DFT results

Compound; Space group; Case; Method; Density of states within about 0.4 eV of the Fermi energy [states/eV per atom]
La6RuIr2Rh; R3; neutral missing iridium atom (v_Ir) (next to 6 La and 1 Rh), 30-atom simulation cell; DFT (PBEsol); 0.641
ScZn2Ga2; I4/mmm; thallium at the gallium position (Tl_Ga), 1-in-10 replacement; r2SCAN+SOC; 0.249
Sc3Co2Zn3; P-62m; neutral Zn interstitial, 24-atom cell; hybrid DFT (HSE06); 0.548
CaPt4P2; P4_2/mnm; neutral missing phosphorus atom (v_P), 28-atom simulation cell; HISS; 0.329